{"formula": "Sn2Ge5Si", "sg": "P3m1", "xc": "vdW-DF-C09", "calculated gap between the highest occupied and lowest unoccupied levels [eV]": 0.000}
{"formula": "Ga4Al3As7", "sg": "R3m", "case": "neutral As vacancy (site 6 of 7), 56-atom cell", "xc": "GGA-PBEsol", "remark": "doubtful: the moment doesn't fit the electron count, so bands are partly filled on this k-mesh", "calculated gap between the highest occupied and lowest unoccupied levels [eV]": 0.000}
{"formula": "Ga4TeSe2S", "sg": "P3m1", "case": "neutral gallium vacancy defect (site 2 of 4), 32-atom cell", "xc": "PBE+D3", "calculated gap between the highest occupied and lowest unoccupied levels [eV]": 0.000}
{"formula": "PbSn3Te4", "sg": "Pm-3m", "case": "neutral tellurium vacancy defect (next to 2 Pb and 4 Sn), 32-atom cell", "xc": "GGA-PBE", "calculated gap between the highest occupied and lowest unoccupied levels [eV]": 0.000}